Calculated properties

Mg19P2N10Te (P63/mmc, no. 194) by DFT-HSE06 -> calculated band gap 1.8 eV
NiSi(BO3)2 (R-3, no. 148) by r²SCAN+U -> volume 8 Å³/atom
ZrWTe4 (Cm) by r²SCAN+rVV10 -> formation energy -0.5 eV/atom
(105) Fe3Co4 surface (I4/mmm, no. 139) by DFT-r2SCAN -> surface energy 2.8 J/m2
HgSiS2F6 (P-1, no. 2) by HSEsol -> magnetic moment 0.0 μB/atom
In2Al (P-3, no. 147) by DFT-r2SCAN -> density 6.13 g/cm³, cohesive energy 2.78 eV/atom, states at Fermi level 0.40 per eV per atom
K2Ba3Ta2Re2O13 (Cmcm, no. 63) by DFT-r2SCAN -> volume 14 Å³/atom
Al2GeSiTe6 (P-31m, no. 162) by r²SCAN+rVV10 -> formation energy -0.2 eV/atom
(001) BaZnSb2Te5 surface (Cmcm, no. 63) by DFT-r2SCAN -> surface energy 0.3 J/m2
CoMnBO5 (P21/c) by r²SCAN+U -> volume 9 Å³/atom
GaSbSe3 (P21/c, no. 14), nonmagnetic calculation by r²SCAN+rVV10 -> calculated band gap 0.9 eV
Ba2BeO3 (C2/m) by the learned potential PET-MAD, at its own relaxed structure and not DFT's -> volume in a learned potential, at its own relaxed structure 15.52 Å³ per atom, formation energy in a learned potential, at its own relaxed structures -2.862 eV per atom, energy above rivals in a learned potential, at its own relaxed structures 46 meV per atom
BaAl2TeO6 (Pc, no. 7) by DFT-r2SCAN -> density 5.17 g/cm³, energy above competing phases 170 meV/atom, cohesive energy 5.39 eV/atom
NbVO4F2 (P1, no. 1) by r²SCAN+rVV10 -> volume 13 Å³/atom
InZr2SiN5 (P21/c, no. 14) by DFT-r2SCAN -> magnetic moment 0.0 μB/atom
SrRhCuGe2 (I-4m2, no. 119) by r²SCAN+rVV10 -> formation energy -0.5 eV/atom
Fe2CoGa (F-43m) by DFT-r2SCAN -> density 8.49 g/cm³, cohesive energy 4.34 eV/atom, states at Fermi level 0.693 per eV per atom
Bi8Te3 (R-3m) by optB86b-vdW -> volume 35 Å³/atom
MgSiF6 (R-3) by G0W0 from r²SCAN, before the exciton -> calculated band gap by G0W0, before the exciton 13.75 eV
Ag2CdGeO4 (P-1, no. 2) by DFT-r2SCAN -> density 7.23 g/cm³, energy above competing phases 15 meV/atom, cohesive energy 3.83 eV/atom
Na4WO5 (C2/m, no. 12) by DFT-HSE06 -> calculated band gap 5.0 eV
Nb4Fe2Ge (Cmmm, no. 65), j: 0.5, double counting: fixed, bands: r2scan, kelvin: 600 by r²SCAN+DMFT at 600 K with J = 0.5 eV and a fixed double counting -> magnetic ions' share of the states at the poorer edge of the gap by DMFT, taken as 0 if there is no gap or a wide band sets it 0.00 %
Ti3SiO6 (P4/nmm) by r²SCAN+U -> formation energy -2.8 eV/atom
AuSiNS (Pca21, no. 29) by r²SCAN+rVV10 -> density 7.32 g/cm³, energy above competing phases 148 meV/atom, cohesive energy 4.73 eV/atom, states at Fermi level 0.09 per eV per atom